Computed values

| Formula | Space group | Case | Theory | Remark | Result |
|---|---|---|---|---|---|
| Co5 Fe7 Mn1 Ni1 | #99 | - | N12 | - | density of states within about 0.4 eV of the Fermi level 1.153 states/eV per atom; spin polarisation near the Fermi level -48.97 %; largest spin moment on one atom 2.632 μB |
| SrCaSnPbTe4 | P2/m | - | r²SCAN | - | mean electron effective mass 0.22 m_e |
| Pt3 Se10 Sn1 Zr1 | #156 | - | MS-PBEl | doubtful: it includes the strain energy of another functional's geometry | formation energy -0.54 eV/atom |
| Nb3 O6 Zr1 | #148 | - | PBEsol | - | volume 13.8 Å³/atom |
| Nb4GeC3 | P63/mmc | - | TM | doubtful: it includes the strain energy of another functional's geometry | formation energy -0.68 eV/atom |
| Hg2 Pb2 S1 Te3 | #12 | - | r²SCAN | - | mean distance from the Hg site to its 6 nearest neighbours 3.120 Å |
| Hf1 S5 Te1 Zr2 | #1 | ε_biax = +1% in the (001) plane | LC-ωPBE | - | calculated band gap 6.05 eV |
| Co5 Ni2 Pd1 Pt2 | #123 | - | r²SCAN | doubtful: it includes the strain energy of another functional's geometry | formation energy 0.00 eV/atom |
| Nb4 Ta3 | #139 | - | r²SCAN | - | formation energy 0.00 eV/atom |
| As1 P1 Se8 Ti2 | #12 | ε_biax = -3.6% in the (001) plane | r2SCAN+D3(BJ) | - | lattice constant a 11.62 Å; lattice constant b 6.699 Å; lattice constant c 8.591 Å; density 5.478 g/cm³; mean distance to the nearest neighbour 2.497 Å; shortest distance from Se to its first shell of neighbours 2.459 Å |
| Ba1 Bi1 Ca1 | #129 | at the lattice parameters of BaCaSb | PET-MAD-S 1.6 (machine-learned potential) | - | shear modulus (Hill average) 18.94 GPa; Young's modulus (Hill average) 47.45 GPa; elastic constant C11 50.22 GPa; elastic constant C12 20.85 GPa; elastic constant C13 19.55 GPa; elastic constant C33 69.83 GPa |
| Hf1 Sb1 Sc1 | #129 | - | PBEsol | - | bulk modulus 96 GPa |